DFT results

compound	system	method	net spin on the atom (in its Voronoi cell) [electrons]
c-Si	chromium–boron defect pair (Cr<sub>i</sub>–B<sub>Si</sub>), charge 0, spin 5/2, about C3v symmetry, nucleus: Si with 1 B at 2.16 Å, 3 Si at 2.37 to 2.46 Å and 1 Cr at 2.59 Å, 2.59 Å from the atom with the most spin, mean of 3 alike	DD-PBE0 on HSE06 geometries	0.074